{"formula": "TlNi3O6", "sg": "C2/m", "xc": "PBEsol", "separation of the closest pair of atoms [Å]": 1.884}
{"formula": "ordered PtSSe0.5Te0.5", "sg": "P3m1, No. 156", "case": "neutral Vac_Se (site 1 of 2), 36-atom cell, from the pure elements", "xc": "rVV10", "defect formation energy [eV]": 1.7}
{"formula": "ZrSeTe", "sg": "P63mc, No. 186", "case": "nanosheet, 1 layer", "xc": "HSE06+D3(BJ)", "remark": "doubtful", "valence band maximum below the vacuum level [eV]": 5.1}
{"formula": "delafossite PdCoO2", "sg": "R-3m", "case": "Ru substituting for Co, 1 in 7", "xc": "PBEsol", "near-Fermi-level density of states (DOS, window half-width ≈ 0.4 eV) [states/eV per atom]": 0.484, "spin polarization P close to the Fermi level [%]": -9.58, "total spin magnetic moment of the cell [Bohr magnetons]": 0.528, "highest spin moment of any atom [Bohr magnetons]": 0.543}
{"formula": "BaPtGaPbGe", "sg": "Aem2, No. 39", "xc": "r2SCAN", "near-Fermi-level density of states (DOS, window half-width ≈ 0.4 eV) [states/eV per atom]": 0.372, "Voigt–Reuss–Hill shear modulus [GPa]": 32.36, "Young's modulus (Voigt–Reuss–Hill average) [GPa]": 83.34, "VRH Poisson's ratio": 0.288, "polycrystalline longitudinal sound velocity [km/s]": 3.419, "polycrystalline transverse sound velocity [km/s]": 1.867}
{"formula": "lanthanum aluminum germanide", "sg": "P-6m2, No. 187", "case": "neutral Vac_Al, 24-atom cell", "xc": "PBEsol", "average displacement of first-nearest-neighbor atoms away from the defect site [Å]": -0.118, "max. displacement of host atoms [Å]": 0.118}
{"formula": "TiPdNiAl", "sg": "F-43m", "case": "neutral Ti-on-Ni antisite, 32-atom cell, from the pure elements", "xc": "r2SCAN", "defect formation energy [eV]": 0.7}
{"formula": "Fe8Si", "sg": "I4/mmm, No. 139", "xc": "rMS-RPBEl", "magnetic moment [μ_B/atom]": 0.9}
{"formula": "Pb2PdCl6", "sg": "P21/c, No. 14", "case": "(001) facet, 16.1 Å film", "xc": "rev-vdW-DF2", "remark": "doubtful: it includes the strain energy of another functional's geometry", "specific surface energy [J m⁻²]": 0.3}
{"formula": "Ge3Si5", "sg": "I-42m", "case": "N substituting for Ge (site 1 of 2), 1 in 12", "xc": "r2SCAN", "lattice constant a [Å]": 5.466, "lattice constant c [Å]": 10.76, "average distance from the dopant site to its 4 nearest neighbors [Å]": 2.018, "relative change in volume per atom [%]": -4.351}
{"formula": "Mg2SeI2", "sg": "R-3m, No. 166", "xc": "r²SCAN+D3(BJ)", "volume per atom [A^3/atom]": 28}
{"formula": "hexagonal GST-147", "case": "Se_Ge, 1 in 4", "xc": "r²SCAN+rVV10", "lattice constant a [Å]": 4.280, "lattice constant c [Å]": 23.84, "average distance from the dopant site to its 6 nearest neighbors [Å]": 3.036, "relative change in volume per atom [%]": -0.597}
{"formula": "RuNi4", "sg": "I4/m, No. 87", "xc": "PBEsol", "volume per atom [A^3/atom]": 11}
{"formula": "TiCu3Al2", "sg": "P63/mmc, No. 194", "case": "neutral Al_Cu (11-fold site), 48-atom cell, from the pure elements", "xc": "PBEsol", "defect formation energy [eV]": 0.4}
{"formula": "SnGeSeTe", "sg": "Cc", "xc": "MACE-MPA-0 (machine-learned potential)", "Voigt–Reuss–Hill shear modulus [GPa]": 11.65, "Young's modulus (Voigt–Reuss–Hill average) [GPa]": 30.22, "VRH Poisson's ratio": 0.297, "polycrystalline longitudinal sound velocity [km/s]": 2.656, "polycrystalline transverse sound velocity [km/s]": 1.428, "Debye temperature derived from elastic moduli [K]": 154.7}
{"formula": "ordered W0.5Mo0.5S2", "sg": "Pc, No. 7", "case": "nanosheet, 1 layer", "xc": "rev-vdW-DF2", "CBM effective mass [mₑ]": 0.43}